Relaxed structures from a DFT study of interstitial F at the Si core of the basal 90° Shockley partial in SiC (P63mc)

They can include metastable forms and reference structures, such as a clean host or a free molecule. Learned potentials proposed many of the starting structures, and made any amorphous part.

The defect in the dipole's cell (C448FSi448, net moment 1 μB), relaxed in r2SCAN:
897
Lattice="19.5527 -20.1928 -1.5565 17.7566 20.1928 1.5522 0 0 12.3107" pbc="T T T"
Si 8.976 -2.388 -0.184
C 8.891 -5.507 -0.063
C 17.599 -17.964 -0.009
Si 19.386 -17.339 -0.006
C 19.464 -15.447 -0.009
Si 15.945 -14.795 -0.012
Si 21.251 -14.821 -0.01
C 15.972 -12.906 -0.012
C 21.288 -12.919 -0.012
Si 14.206 -12.278 -0.013
Si 19.516 -12.286 -0.011
Si 24.856 -12.305 -0.019
C 14.205 -10.405 -0.014
C 19.522 -10.395 -0.011
C 24.867 -10.394 -0.014
Si 12.429 -9.795 -0.016
Si 17.743 -9.765 -0.011
Si 23.085 -9.752 -0.011
Si 28.434 -9.755 -0.017
C 12.411 -7.921 -0.02
C 17.72 -7.873 -0.009
C 23.076 -7.842 -0.008
C 28.444 -7.824 -0.011
Si 8.884 -7.356 -0.036
Si 14.17 -7.285 -0.012
Si 19.488 -7.24 -0.008
Si 24.858 -7.193 -0.007
Si 30.238 -7.201 -0.018
C 14.128 -5.408 -0.008
C 19.432 -5.351 -0.005
C 24.828 -5.282 0
C 30.268 -5.284 -0.022
Si 10.645 -4.889 -0.019
Si 5.413 -4.814 -0.022
Si 15.872 -4.749 -0.004
Si 21.196 -4.705 -0.004
Si 32.094 -4.694 -0.011
Si 26.617 -4.61 0.026
C 10.653 -3.058 -0.008
C 5.497 -2.927 -0.019
C 15.77 -2.858 0.004
C 21.073 -2.811 -0.002
C 32.191 -2.793 -0.015
Si 13.986 -2.255 0.005
Si 3.798 -2.238 0.011
Si 19.254 -2.196 0.002
Si 24.619 -2.109 0.021
Si 30.409 -2.112 -0.024
C 13.779 -0.367 0.03
C 19.029 -0.312 0.01
C 24.16 -0.263 -0.007
C 36.032 -0.303 -0.002
C 30.803 -0.227 -0.009
C 26.551 -2.676 0.083
C 4.064 -0.345 0.072
Si 5.939 0.244 0.123
Si 11.988 0.229 0.072
Si 27.111 0.523 0.304
Si 9.406 0.204 1.202
C 8.075 -3.03 1.363
Si 25.053 0.533 1.415
C 8.968 2.096 1.414
C 20.245 -17.979 1.536
C 22.126 -15.464 1.53
C 16.812 -15.433 1.526
Si 18.59 -14.807 1.527
Si 23.925 -14.848 1.522
C 13.327 -12.886 1.526
C 18.626 -12.912 1.527
C 23.957 -12.936 1.522
Si 16.859 -12.282 1.526
Si 22.182 -12.292 1.526
C 11.549 -10.415 1.523
C 16.861 -10.399 1.527
C 22.193 -10.392 1.528
C 27.542 -10.404 1.522
Si 9.773 -9.811 1.52
Si 15.084 -9.779 1.526
Si 20.41 -9.76 1.529
Si 25.762 -9.749 1.525
C 9.765 -7.946 1.51
C 15.062 -7.896 1.525
C 20.391 -7.861 1.531
C 25.764 -7.827 1.53
Si 11.529 -7.328 1.525
Si 16.823 -7.257 1.53
Si 22.166 -7.223 1.531
Si 27.551 -7.181 1.532
C 6.26 -5.458 1.515
C 11.509 -5.467 1.529
C 16.769 -5.373 1.534
C 22.115 -5.329 1.535
C 27.561 -5.261 1.541
Si 8.032 -4.879 1.457
Si 13.241 -4.789 1.53
Si 18.523 -4.726 1.535
Si 23.888 -4.673 1.537
Si 29.392 -4.651 1.531
C 2.898 -2.872 1.542
C 13.166 -2.898 1.543
C 18.405 -2.833 1.541
C 23.763 -2.781 1.545
C 29.468 -2.752 1.531
Si 6.377 -2.359 1.526
Si 11.396 -2.312 1.527
Si 16.603 -2.217 1.546
Si 21.924 -2.173 1.543
Si 33.141 -2.179 1.534
C 33.423 -0.288 1.535
Si 35.204 0.336 1.541
Si 29.958 0.395 1.519
C 19.71 2.222 1.547
C 24.899 2.387 1.548
Si 5.189 2.799 1.545
Si 10.751 2.759 1.516
Si 16.146 2.823 1.549
Si 21.454 2.867 1.546
Si 31.87 2.894 1.543
C 5.253 4.7 1.536
C 10.687 4.662 1.531
C 16.063 4.714 1.544
C 21.388 4.751 1.546
C 31.926 4.778 1.541
Si 7.06 5.311 1.509
Si 12.468 5.318 1.54
Si 17.833 5.356 1.544
Si 23.14 5.403 1.549
Si 28.423 5.449 1.54
C 7.08 7.234 1.527
C 12.443 7.229 1.541
C 17.795 7.252 1.544
C 23.115 7.282 1.545
C 28.425 7.314 1.538
Si 10.655 7.858 1.538
Si 16.011 7.871 1.543
Si 21.339 7.887 1.543
Si 26.649 7.91 1.542
C 10.659 9.777 1.541
C 16.007 9.766 1.544
C 21.329 9.765 1.542
C 26.644 9.771 1.535
Si 14.231 10.403 1.544
Si 19.558 10.396 1.543
Si 24.868 10.38 1.538
C 24.867 12.248 1.534
C 14.255 12.31 1.546
C 19.574 12.286 1.544
Si 16.044 12.929 1.546
Si 21.35 12.897 1.542
C 16.104 14.823 1.549
C 21.394 14.779 1.543
Si 17.9 15.448 1.55
Si 27.666 -2.086 1.583
C 11.153 -0.422 1.593
C 1.359 -0.317 1.553
C 16.38 -0.331 1.566
C 21.656 -0.293 1.554
Si 3.164 0.303 1.569
Si 14.562 0.285 1.587
Si 19.868 0.329 1.554
C 3.362 2.196 1.552
C 14.375 2.178 1.552
C 30.093 2.286 1.551
Si 26.656 2.98 1.579
C 26.662 4.838 1.561
C 18.018 17.345 1.556
Si 16.272 17.993 1.554
C 28.169 -0.231 1.655
C 6.75 -0.523 1.759
C 8.28 -0.528 2.472
Si 8.811 -2.359 2.906
Si 8.884 -7.343 3.044
C 8.88 -5.483 3.02
Si 10.619 -4.834 3.049
Si 24.675 -2.115 3.048
C 24.389 -0.235 3.018
C 30.834 -0.248 3.021
Si 7.945 2.721 2.972
C 7.957 4.645 3.027
C 17.585 -17.964 3.066
Si 19.377 -17.34 3.07
C 19.458 -15.447 3.067
Si 15.953 -14.783 3.066
Si 21.247 -14.82 3.066
C 15.979 -12.899 3.066
C 21.285 -12.918 3.065
Si 14.21 -12.279 3.066
Si 19.514 -12.287 3.066
Si 24.858 -12.308 3.058
C 14.207 -10.407 3.065
C 19.521 -10.395 3.067
C 24.869 -10.395 3.064
Si 12.431 -9.799 3.063
Si 17.742 -9.767 3.067
Si 23.086 -9.753 3.066
Si 28.434 -9.755 3.064
C 12.417 -7.931 3.059
C 17.719 -7.875 3.069
C 23.077 -7.842 3.069
C 28.445 -7.826 3.072
Si 14.172 -7.287 3.063
Si 19.488 -7.241 3.07
Si 24.86 -7.195 3.069
Si 30.238 -7.202 3.075
C 14.131 -5.41 3.065
C 19.431 -5.353 3.074
C 24.832 -5.285 3.071
C 30.268 -5.285 3.083
Si 5.414 -4.82 3.065
Si 15.871 -4.748 3.072
Si 21.196 -4.706 3.075
Si 32.095 -4.697 3.075
Si 26.623 -4.615 3.068
C 5.502 -2.942 3.073
C 10.576 -2.939 3.057
C 15.764 -2.855 3.081
C 21.072 -2.815 3.081
C 32.195 -2.801 3.079
C 26.574 -2.684 3.061
Si 3.793 -2.248 3.081
Si 13.975 -2.249 3.087
Si 19.255 -2.199 3.082
Si 30.423 -2.111 3.071
C 13.691 -0.367 3.143
C 3.982 -0.35 3.111
C 19.033 -0.315 3.087
C 36.031 -0.303 3.087
Si 5.773 0.241 3.146
Si 0.526 0.321 3.099
Si 17.235 0.311 3.094
Si 22.539 0.36 3.061
Si 32.581 0.359 3.06
C 6.074 2.132 3.068
C 11.659 2.121 3.087
C 17.061 2.205 3.086
C 22.345 2.248 3.084
C 32.721 2.254 3.076
C 27.527 2.374 3.124
Si 2.498 2.833 3.094
Si 13.448 2.784 3.091
Si 18.816 2.844 3.084
Si 24.063 2.929 3.099
Si 34.496 2.871 3.077
Si 29.278 2.995 3.084
C 13.374 4.683 3.081
C 18.735 4.732 3.083
C 24.025 4.801 3.097
C 29.301 4.847 3.076
Si 9.76 5.282 3.065
Si 15.153 5.337 3.084
Si 20.495 5.374 3.084
Si 25.779 5.442 3.095
Si 31.071 5.433 3.079
C 9.759 7.212 3.075
C 15.12 7.241 3.082
C 20.46 7.263 3.082
C 25.768 7.308 3.084
Si 7.98 7.868 3.069
Si 13.333 7.863 3.082
Si 18.681 7.879 3.082
Si 23.992 7.902 3.082
Si 29.31 7.914 3.078
C 13.333 9.77 3.083
C 18.672 9.766 3.082
C 23.983 9.768 3.078
Si 11.554 10.423 3.081
Si 16.899 10.399 3.083
Si 22.212 10.389 3.08
C 11.572 12.347 3.085
C 16.922 12.297 3.085
C 22.219 12.269 3.08
Si 18.703 12.917 3.084
Si 23.992 12.866 3.073
Si 13.371 12.951 3.085
C 18.76 14.807 3.087
C 13.421 14.85 3.087
Si 20.545 15.426 3.085
Si 15.233 15.464 3.088
C 15.348 17.361 3.091
Si 18.923 17.979 3.096
Si 11.816 0.22 3.188
Si 27.881 0.559 3.385
Si 8.343 0.214 4.294
C 8.061 -3.009 4.496
Si 29.971 0.536 4.472
C 8.797 2.083 4.503
C 20.242 -17.977 4.607
C 22.125 -15.462 4.604
C 16.809 -15.435 4.606
Si 18.589 -14.809 4.607
Si 23.924 -14.846 4.597
C 13.325 -12.892 4.605
C 18.625 -12.913 4.606
C 23.957 -12.935 4.597
Si 16.858 -12.282 4.606
Si 22.182 -12.292 4.603
C 11.55 -10.415 4.602
C 16.86 -10.399 4.607
C 22.193 -10.392 4.605
C 27.541 -10.405 4.599
Si 9.773 -9.812 4.596
Si 15.084 -9.778 4.605
Si 20.41 -9.759 4.606
Si 25.762 -9.75 4.603
C 9.766 -7.949 4.583
C 15.061 -7.894 4.604
C 20.393 -7.859 4.608
C 25.763 -7.826 4.608
Si 11.528 -7.326 4.589
Si 16.822 -7.258 4.607
Si 22.17 -7.22 4.609
Si 27.546 -7.174 4.611
C 6.261 -5.464 4.597
C 11.507 -5.461 4.582
C 16.768 -5.373 4.611
C 22.124 -5.323 4.611
C 27.537 -5.24 4.619
Si 8.023 -4.87 4.556
Si 13.247 -4.8 4.604
Si 18.522 -4.727 4.612
Si 23.903 -4.664 4.61
Si 29.343 -4.601 4.608
C 2.901 -2.867 4.622
C 13.18 -2.92 4.615
C 18.402 -2.836 4.617
C 23.808 -2.761 4.607
C 29.345 -2.627 4.604
Si 11.414 -2.365 4.627
Si 6.381 -2.3 4.609
Si 16.604 -2.218 4.62
Si 21.946 -2.171 4.611
Si 33.14 -2.175 4.611
C 1.377 -0.318 4.645
C 16.391 -0.332 4.627
C 21.698 -0.291 4.6
C 33.378 -0.283 4.611
Si 14.586 0.287 4.643
Si 19.887 0.328 4.614
Si 35.176 0.337 4.62
Si 25.113 0.389 4.616
C 3.377 2.19 4.636
C 14.39 2.181 4.625
C 19.713 2.221 4.621
C 24.955 2.287 4.629
C 30.144 2.387 4.613
Si 10.682 2.686 4.6
Si 5.209 2.784 4.628
Si 16.153 2.826 4.623
Si 21.456 2.863 4.622
Si 31.896 2.934 4.615
C 10.654 4.622 4.611
C 5.261 4.69 4.616
C 16.067 4.716 4.621
C 21.388 4.75 4.621
C 26.661 4.835 4.635
C 31.944 4.806 4.616
Si 7.067 5.298 4.588
Si 12.451 5.298 4.617
Si 17.835 5.358 4.621
Si 23.136 5.416 4.624
Si 28.425 5.446 4.625
C 7.083 7.226 4.604
C 12.435 7.218 4.618
C 17.797 7.253 4.621
C 23.112 7.29 4.621
C 28.426 7.313 4.62
Si 10.653 7.858 4.615
Si 16.012 7.872 4.62
Si 21.337 7.89 4.621
Si 26.65 7.912 4.62
C 10.659 9.777 4.619
C 16.008 9.767 4.621
C 21.327 9.767 4.619
C 26.644 9.772 4.612
Si 14.231 10.406 4.621
Si 19.558 10.396 4.621
Si 24.869 10.383 4.615
C 14.255 12.312 4.624
C 19.574 12.286 4.622
C 24.868 12.253 4.611
Si 16.045 12.93 4.624
Si 21.349 12.897 4.62
C 16.103 14.824 4.627
C 21.393 14.778 4.622
Si 17.9 15.449 4.627
C 18.017 17.347 4.634
Si 16.27 17.993 4.633
Si 27.382 -2.065 4.653
C 6.599 -0.403 4.688
C 26.893 -0.235 4.735
Si 3.193 0.298 4.669
Si 26.665 2.976 4.652
C 11.022 -0.535 4.837
C 9.482 -0.555 5.514
Si 8.976 -2.388 5.971
C 17.593 -17.964 6.14
Si 19.383 -17.34 6.146
C 19.462 -15.448 6.145
Si 15.943 -14.795 6.144
Si 21.25 -14.821 6.144
C 15.972 -12.906 6.144
C 21.287 -12.919 6.143
Si 14.206 -12.28 6.144
Si 19.515 -12.286 6.143
Si 24.856 -12.306 6.136
C 14.204 -10.406 6.143
C 19.522 -10.395 6.144
C 24.867 -10.394 6.142
Si 12.429 -9.795 6.141
Si 17.743 -9.766 6.144
Si 23.085 -9.753 6.144
Si 28.434 -9.756 6.139
C 12.411 -7.921 6.136
C 17.72 -7.874 6.146
C 23.076 -7.843 6.147
C 28.444 -7.826 6.145
Si 8.884 -7.356 6.12
Si 14.17 -7.286 6.143
Si 19.488 -7.241 6.147
Si 24.858 -7.195 6.147
Si 30.237 -7.201 6.139
C 8.891 -5.507 6.092
C 14.128 -5.409 6.147
C 19.432 -5.352 6.15
C 30.265 -5.283 6.135
Si 10.645 -4.889 6.136
Si 5.413 -4.814 6.134
Si 21.197 -4.705 6.149
Si 32.087 -4.688 6.144
C 10.653 -3.058 6.147
C 5.497 -2.928 6.137
C 21.075 -2.813 6.146
C 32.173 -2.782 6.14
Si 30.384 -2.103 6.128
C 36.029 -0.304 6.15
C 30.659 -0.213 6.089
Si 32.508 0.37 6.123
C 11.685 2.122 6.143
Si 7.956 2.725 6.091
C 7.96 4.648 6.126
Si 9.76 5.286 6.145
Si 7.98 7.867 6.147
C 24.829 -5.285 6.153
Si 15.872 -4.75 6.151
Si 26.619 -4.617 6.178
C 15.768 -2.859 6.159
C 26.565 -2.687 6.226
Si 13.985 -2.255 6.16
Si 3.798 -2.239 6.167
Si 19.256 -2.198 6.152
Si 24.642 -2.11 6.177
C 13.778 -0.367 6.184
C 4.066 -0.346 6.228
C 19.035 -0.314 6.153
C 24.274 -0.253 6.158
Si 11.987 0.229 6.227
Si 0.515 0.323 6.168
Si 17.227 0.311 6.166
Si 22.504 0.35 6.155
C 6.104 2.142 6.184
C 17.058 2.204 6.164
C 22.341 2.246 6.157
C 32.707 2.256 6.153
C 27.517 2.371 6.201
Si 2.494 2.836 6.167
Si 13.46 2.796 6.154
Si 18.815 2.842 6.16
Si 24.061 2.93 6.155
Si 34.49 2.868 6.157
Si 29.273 2.951 6.164
C 13.379 4.69 6.157
C 18.734 4.73 6.16
C 24.024 4.802 6.154
C 29.297 4.821 6.163
Si 15.156 5.34 6.158
Si 20.495 5.373 6.16
Si 25.776 5.447 6.166
Si 31.066 5.424 6.157
C 9.76 7.214 6.152
C 15.122 7.242 6.159
C 20.46 7.262 6.159
C 25.767 7.312 6.159
Si 13.334 7.862 6.156
Si 18.681 7.878 6.16
Si 23.991 7.903 6.159
Si 29.311 7.915 6.158
C 13.334 9.768 6.158
C 18.672 9.765 6.16
C 23.983 9.769 6.155
Si 11.557 10.418 6.159
Si 16.899 10.399 6.161
Si 22.211 10.389 6.158
C 11.577 12.336 6.163
C 16.922 12.298 6.163
C 22.219 12.269 6.157
Si 13.373 12.95 6.164
Si 18.703 12.918 6.162
Si 23.993 12.863 6.152
C 13.424 14.849 6.168
C 18.76 14.808 6.165
Si 20.546 15.429 6.164
Si 15.233 15.466 6.167
C 15.346 17.364 6.17
Si 18.925 17.979 6.176
Si 5.94 0.244 6.279
Si 27.209 0.547 6.423
Si 9.406 0.204 7.358
C 8.075 -3.03 7.519
Si 8.032 -4.879 7.613
C 33.387 -0.284 7.648
C 8.968 2.096 7.569
C 20.244 -17.978 7.688
C 22.126 -15.464 7.684
C 16.815 -15.43 7.682
Si 18.593 -14.805 7.682
Si 23.925 -14.848 7.677
C 13.323 -12.893 7.682
C 18.627 -12.911 7.682
C 23.957 -12.936 7.677
Si 16.859 -12.281 7.681
Si 22.182 -12.292 7.681
C 11.549 -10.417 7.681
C 16.861 -10.399 7.682
C 22.192 -10.392 7.683
C 27.541 -10.404 7.678
Si 9.772 -9.812 7.677
Si 15.084 -9.779 7.682
Si 20.409 -9.76 7.684
Si 25.762 -9.75 7.681
C 9.765 -7.947 7.665
C 15.062 -7.896 7.681
C 20.39 -7.861 7.686
C 25.763 -7.827 7.686
Si 11.529 -7.329 7.68
Si 16.823 -7.258 7.685
Si 22.166 -7.224 7.686
Si 27.551 -7.182 7.688
C 6.26 -5.458 7.671
C 11.509 -5.467 7.684
C 16.77 -5.373 7.689
C 22.114 -5.331 7.689
C 27.559 -5.261 7.697
Si 13.241 -4.789 7.686
Si 18.523 -4.726 7.689
Si 23.887 -4.675 7.689
Si 29.389 -4.651 7.69
C 2.897 -2.872 7.697
C 13.166 -2.898 7.698
C 18.405 -2.833 7.693
C 23.759 -2.786 7.688
C 29.463 -2.75 7.691
Si 6.377 -2.359 7.682
Si 11.396 -2.312 7.682
Si 16.604 -2.217 7.699
Si 21.923 -2.172 7.689
Si 33.129 -2.177 7.682
Si 27.659 -2.099 7.728
C 11.153 -0.422 7.748
C 1.358 -0.317 7.706
C 16.38 -0.331 7.715
C 21.651 -0.294 7.679
Si 3.163 0.303 7.723
Si 14.562 0.285 7.74
Si 19.867 0.329 7.691
Si 35.185 0.337 7.677
Si 29.93 0.404 7.692
Si 25.124 0.54 7.682
C 3.362 2.196 7.706
C 14.375 2.178 7.707
C 19.71 2.222 7.697
C 30.09 2.286 7.702
C 24.906 2.396 7.707
Si 5.189 2.799 7.7
Si 10.751 2.759 7.672
Si 16.146 2.823 7.702
Si 21.455 2.866 7.695
Si 31.865 2.894 7.695
Si 26.648 3.018 7.727
C 5.253 4.7 7.691
C 10.687 4.662 7.687
C 16.063 4.714 7.698
C 21.388 4.751 7.698
C 31.924 4.777 7.697
C 26.66 4.862 7.712
Si 7.06 5.311 7.664
Si 12.468 5.318 7.695
Si 17.833 5.356 7.698
Si 23.14 5.404 7.701
Si 28.427 5.449 7.701
C 7.08 7.234 7.682
C 12.443 7.229 7.696
C 17.795 7.252 7.698
C 23.115 7.283 7.698
C 28.428 7.315 7.697
Si 10.655 7.858 7.693
Si 16.011 7.871 7.699
Si 21.339 7.887 7.698
Si 26.65 7.91 7.699
C 10.659 9.777 7.697
C 16.007 9.766 7.699
C 21.329 9.765 7.697
C 26.644 9.771 7.691
Si 14.23 10.404 7.699
Si 19.558 10.396 7.698
Si 24.868 10.38 7.694
C 24.867 12.248 7.689
C 14.254 12.311 7.702
C 19.575 12.286 7.7
Si 16.044 12.93 7.702
Si 21.35 12.897 7.697
C 16.102 14.824 7.705
C 21.394 14.779 7.698
Si 17.899 15.449 7.705
C 18.015 17.346 7.711
Si 16.268 17.994 7.708
C 28.178 -0.245 7.801
C 6.751 -0.523 7.914
C 8.28 -0.528 8.628
Si 8.811 -2.359 9.062
Si 7.944 2.721 9.128
C 17.592 -17.962 9.221
Si 19.382 -17.338 9.225
C 19.461 -15.446 9.222
Si 15.959 -14.779 9.222
Si 21.249 -14.819 9.222
C 15.98 -12.897 9.222
C 21.286 -12.918 9.22
Si 14.208 -12.283 9.222
Si 19.515 -12.286 9.222
Si 24.858 -12.307 9.214
C 14.206 -10.41 9.221
C 19.521 -10.395 9.223
C 24.869 -10.395 9.22
Si 12.432 -9.799 9.218
Si 17.742 -9.767 9.222
Si 23.086 -9.753 9.222
Si 28.434 -9.754 9.22
C 12.418 -7.931 9.214
C 17.719 -7.875 9.224
C 23.076 -7.843 9.225
C 28.444 -7.824 9.228
Si 8.884 -7.344 9.2
Si 14.172 -7.286 9.218
Si 19.488 -7.241 9.225
Si 24.858 -7.194 9.225
Si 30.237 -7.2 9.231
C 8.88 -5.483 9.175
C 14.132 -5.409 9.22
C 19.431 -5.352 9.228
C 24.827 -5.285 9.226
C 30.267 -5.282 9.241
Si 5.414 -4.82 9.22
Si 10.619 -4.834 9.205
Si 15.872 -4.747 9.228
Si 21.195 -4.706 9.228
Si 32.094 -4.694 9.231
Si 26.616 -4.612 9.221
C 5.502 -2.942 9.228
C 10.576 -2.939 9.212
C 15.766 -2.854 9.236
C 21.07 -2.814 9.23
C 32.192 -2.796 9.236
C 26.55 -2.679 9.203
Si 3.793 -2.248 9.236
Si 13.976 -2.248 9.242
Si 19.253 -2.197 9.233
Si 24.631 -2.112 9.206
Si 30.417 -2.107 9.238
C 19.026 -0.313 9.23
C 24.244 -0.258 9.183
C 36.022 -0.302 9.228
C 30.85 -0.229 9.181
Si 0.521 0.322 9.248
Si 17.232 0.312 9.243
Si 22.472 0.352 9.211
Si 32.615 0.365 9.191
Si 27.196 0.544 9.189
C 6.074 2.132 9.223
C 11.659 2.121 9.242
C 17.059 2.205 9.239
C 22.328 2.247 9.237
C 32.731 2.259 9.228
Si 2.498 2.833 9.248
Si 13.449 2.784 9.246
Si 18.813 2.844 9.235
Si 29.271 2.947 9.238
Si 34.505 2.875 9.23
C 7.957 4.645 9.182
C 13.374 4.683 9.237
C 18.734 4.732 9.236
C 29.295 4.814 9.239
Si 9.76 5.282 9.221
Si 15.154 5.337 9.238
Si 20.494 5.374 9.237
Si 31.065 5.423 9.235
C 9.759 7.212 9.231
C 15.12 7.241 9.238
C 20.46 7.263 9.236
C 25.766 7.308 9.241
Si 7.98 7.868 9.225
Si 13.333 7.863 9.237
Si 18.681 7.878 9.237
Si 23.99 7.901 9.238
Si 29.309 7.912 9.236
C 13.332 9.77 9.238
C 18.672 9.765 9.237
C 23.983 9.768 9.233
Si 11.554 10.423 9.237
Si 16.899 10.399 9.238
Si 22.211 10.389 9.235
C 11.571 12.348 9.241
C 16.922 12.298 9.24
C 22.219 12.269 9.235
Si 18.703 12.917 9.239
Si 23.992 12.866 9.228
Si 13.37 12.953 9.24
C 18.76 14.807 9.242
C 13.418 14.854 9.241
Si 20.545 15.426 9.24
Si 15.23 15.467 9.243
C 15.34 17.365 9.245
C 13.693 -0.366 9.297
C 3.981 -0.35 9.266
Si 5.772 0.241 9.302
Si 11.817 0.22 9.344
C 27.508 2.369 9.266
Si 24.048 2.93 9.251
C 24.019 4.802 9.251
Si 25.773 5.441 9.253
Si 18.922 17.979 9.25
Si 8.343 0.214 10.449
F 28.798 0.165 10.628
C 9.766 -7.949 10.738
Si 11.528 -7.326 10.744
C 11.507 -5.461 10.738
Si 8.023 -4.87 10.711
C 8.061 -3.009 10.652
Si 30.319 0.558 10.736
C 8.797 2.083 10.659
Si 7.067 5.298 10.744
C 20.243 -17.977 10.764
C 22.126 -15.462 10.759
C 16.815 -15.431 10.762
Si 18.593 -14.806 10.763
Si 23.925 -14.846 10.752
C 13.321 -12.896 10.761
C 18.627 -12.911 10.761
C 23.957 -12.935 10.753
Si 16.86 -12.281 10.762
Si 22.182 -12.292 10.758
C 11.549 -10.417 10.756
C 16.861 -10.398 10.762
C 22.192 -10.392 10.761
C 27.54 -10.405 10.755
Si 9.773 -9.813 10.751
Si 15.084 -9.777 10.759
Si 20.41 -9.759 10.762
Si 25.762 -9.748 10.759
C 15.061 -7.894 10.759
C 20.392 -7.859 10.764
C 25.762 -7.824 10.764
Si 16.823 -7.257 10.762
Si 22.168 -7.221 10.764
Si 27.545 -7.169 10.766
C 6.26 -5.465 10.752
C 16.769 -5.372 10.766
C 22.12 -5.324 10.767
C 27.535 -5.23 10.775
Si 13.247 -4.8 10.76
Si 18.522 -4.725 10.768
Si 23.897 -4.667 10.767
Si 29.343 -4.59 10.767
C 2.9 -2.866 10.777
C 13.181 -2.92 10.77
C 18.404 -2.833 10.773
C 23.79 -2.769 10.767
C 29.34 -2.617 10.767
Si 11.415 -2.365 10.782
Si 6.381 -2.3 10.764
Si 16.605 -2.216 10.775
Si 21.929 -2.167 10.767
Si 33.148 -2.177 10.765
Si 27.319 -2.039 10.803
C 6.598 -0.403 10.843
C 1.373 -0.317 10.797
C 16.394 -0.331 10.783
C 21.638 -0.291 10.756
C 33.397 -0.279 10.762
Si 3.191 0.299 10.823
Si 14.587 0.287 10.798
Si 19.856 0.329 10.769
Si 35.191 0.339 10.771
Si 24.959 0.372 10.769
C 3.376 2.19 10.79
C 14.391 2.181 10.78
C 19.701 2.222 10.776
C 24.919 2.28 10.783
C 30.176 2.373 10.777
Si 10.682 2.686 10.755
Si 5.209 2.784 10.783
Si 16.153 2.826 10.778
Si 21.444 2.867 10.774
Si 26.646 2.951 10.809
Si 31.926 2.952 10.773
C 10.655 4.622 10.766
C 5.261 4.69 10.771
C 16.067 4.715 10.776
C 21.383 4.752 10.776
C 26.652 4.818 10.791
C 31.949 4.811 10.774
Si 12.451 5.298 10.772
Si 17.835 5.357 10.776
Si 23.132 5.416 10.779
Si 28.418 5.429 10.78
C 7.083 7.226 10.76
C 12.435 7.218 10.774
C 17.797 7.253 10.776
C 23.111 7.29 10.777
C 28.424 7.302 10.774
Si 10.653 7.859 10.77
Si 16.013 7.871 10.776
Si 21.336 7.89 10.776
Si 26.649 7.907 10.777
C 10.659 9.777 10.774
C 16.008 9.766 10.776
C 21.327 9.767 10.774
C 26.644 9.768 10.769
Si 14.231 10.406 10.776
Si 19.557 10.396 10.776
Si 24.869 10.381 10.771
C 14.255 12.313 10.778
C 19.574 12.286 10.777
C 24.869 12.251 10.766
Si 16.044 12.93 10.779
Si 21.349 12.896 10.775
C 16.103 14.825 10.781
C 21.393 14.778 10.777
Si 17.9 15.45 10.782
C 18.016 17.349 10.788
Si 16.267 17.994 10.785
C 26.677 -0.254 10.872
C 11.023 -0.535 10.992
C 9.483 -0.555 11.669
Si 7.955 2.725 12.246
Si 0.517 0.324 12.324
Si 17.224 0.311 12.328
Si 22.433 0.353 12.308
Si 32.603 0.365 12.326
C 6.104 2.142 12.339
C 11.686 2.122 12.298
C 17.056 2.205 12.322
C 22.322 2.249 12.313
C 32.729 2.259 12.315
Si 2.495 2.836 12.323
Si 13.461 2.796 12.31
Si 18.812 2.842 12.319
Si 24.044 2.933 12.31
Si 29.263 2.928 12.327
Si 34.506 2.873 12.317
C 7.96 4.648 12.281
C 13.379 4.69 12.312
C 18.733 4.73 12.317
C 24.018 4.802 12.312
C 29.292 4.803 12.316
Si 9.76 5.286 12.3
Si 15.157 5.34 12.313
Si 20.494 5.373 12.317
Si 25.776 5.434 12.326
Si 31.062 5.419 12.314
C 9.76 7.214 12.308
C 15.122 7.242 12.314
C 20.46 7.262 12.316
C 25.767 7.302 12.316
Si 7.98 7.868 12.302
Si 13.334 7.862 12.312
Si 18.681 7.878 12.316
Si 23.991 7.9 12.315
Si 29.308 7.912 12.311
C 13.334 9.768 12.313
C 18.672 9.765 12.315
C 23.984 9.767 12.311
Si 11.557 10.418 12.314
Si 16.899 10.399 12.316
Si 22.212 10.388 12.313
C 11.578 12.336 12.318
C 16.922 12.298 12.317
C 22.219 12.268 12.313
Si 13.373 12.949 12.318
Si 18.703 12.918 12.317
Si 23.993 12.863 12.307
C 13.426 14.847 12.321
C 18.76 14.808 12.319
Si 20.545 15.429 12.318
Si 15.234 15.464 12.321
C 15.352 17.363 12.325
Si 18.924 17.98 12.33
C 27.504 2.337 12.352
